First-principles data

Crystal & Symmetry & System & Functional & Remark & Result \\
\hline
BeGe$_{2}$MgP$_{4}$ & I-4 & - & PET-OMat-S (machine-learned potential) & - & atomic volume 20.1 A^3/atom \\
PbMn2Br6 & - & Cl substituting for Br (next to 3 Mn) in a sheet, 1 in 18 & HSE03 & - & electron affinity 3.23 eV \\
Ba$_{5}$Mg & C2/m & - & DFT (PBEsol) & - & N(E) within ~0.2 eV of E$_{F}$ 1.507 states/eV per atom; Voigt–Reuss–Hill shear modulus 6.85 GPa; aggregate Young's modulus Y (VRH) 16.62 GPa; Poisson's ratio (Hill) 0.213; polycrystalline longitudinal sound velocity 2.216 km s⁻¹; shear sound speed (polycrystalline) 1.339 km s⁻¹ \\
InGaPAs & Pmm2 & (100) surface, 10.1 Å film & DFT (r2SCAN) & - & E$_{vac}$ − E$_{VBM}$ 5.17 eV \\
HfS2Br2 & C2/m & sheet, 2 layers & SCAN+rVV10 & - & electron affinity 4.29 eV \\
Al$_{3}$Mg$_{4}$Rh$_{8}$Si & Pm-3m & - & hybrid DFT (HSE06) & - & E$_{form}$ -1.07 eV per atom \\
IrMg$_{3}$Pt$_{2}$Y$_{3}$(10-10) & P-62m & thickness t = 6.3 Å & SG4 & doubtful: it includes the strain energy of another functional's geometry & surface formation energy 1.34 J m-2 \\
Sc4Ru2PdGa & R-3m & (11-20) surface, 4.5 Å film & DFT (PBEsol) & - & WF 3.41 eV \\
In$_{4}$NiPd & Fmmm & Pb on the In site (PbIn), 1 in every 16 substituted & DFT (r2SCAN) & - & energy of substitution 0.49 eV \\
Cd$_{3}$Mg$_{2}$Se$_{2}$Te$_{3}$(100) & I-4m2 & thickness t = 4.5 Å & r2SCAN+D4 & - & surface formation energy 0.37 J m-2 \\
AuN2Te & P-1, no. 2 & - & rev-vdW-DF2 & - & atomic volume 26.5 A^3/atom \\
NiPt$_{3}$Sc$_{4}$Se$_{14}$ & R-3m & - & DFT (r2SCAN) & - & E$_{form}$ -0.96 eV per atom \\
Mo$_{2}$Se$_{5}$Ta$_{2}$Te$_{3}$ & P3m1 & neutral Ta-on-Mo antisite (TaMo) (next to 6 Se), cell size N$_{atoms}$ = 36 & mBEEF & doubtful & net spin magnetization integrated over the cell 5.202 Bohr magnetons \\
Mo$_{4}$NbW(010) & Cmm2 & thickness t = 4.5 Å & hybrid DFT (HSE06) & - & N(E) within ~0.2 eV of E$_{F}$ 0.701 states/eV per atom \\
GeMn$_{2}$Ta(110) & Fm-3m & thickness t = 8.3 Å & WC & - & magnetic moment per atom 1.11 μB per atom \\
Ga$_{2}$O$_{7}$Ti$_{2}$(010) & P2$_{1}$/c & thickness t = 4.9 Å & HSEsol & - & calculated E$_{g}$^dir 4.579 eV \\
Nb$_{2}$Ru$_{5}$Ta(100) & Pbam & thickness t = 13.5 Å & DFT-LDA & doubtful: it includes the strain energy of another functional's geometry & surface formation energy 3.39 J m-2 \\
Co$_{2}$YZr(110) & P4/mmm & thickness t = 6.8 Å & DFT (r2SCAN) & doubtful & WF 3.69 eV \\
AlCa$_{2}$Ga$_{4}$Zn$_{3}$ & P-4m2 & - & v2-sregTM & doubtful & N(E) within ~0.4 eV of E$_{F}$ 0.286 states/eV per atom \\
Cr$_{2}$W & Fd-3m & neutral vacancy on the W sublattice (VW), supercell of 24 atoms, under chromium-rich conditions & optPBE-vdW & - & defect formation enthalpy ΔH$_{f}$ 3.52 eV \\
N$_{6}$TiZr$_{5}$ & P-3m1 & neutral vacancy on the N sublattice (VN) (site 1 of 3), pure-element reservoirs, 36-atom supercell & DFT-LDA & doubtful: it includes the strain energy of another functional's geometry & defect formation enthalpy ΔH$_{f}$ 4.06 eV \\
CuMgP(110) & F-43m & thickness t = 8.2 Å & N12-SX & - & calculated E$_{g}$^dir 1.215 eV \\
AgMgSn(110) & F-43m & thickness t = 9.1 Å & r2SCAN+SOC & doubtful: it includes the strain energy of another functional's geometry & surface formation energy 0.86 J m-2 \\
monoclinic Ba$_{2}$CuO$_{7}$Si$_{2}$ & - & - & DFT (r2SCAN) & - & lattice parameter a 8.646 Å; b-axis lattice constant 10.43 Å; cell parameter along the c axis 8.472 Å \\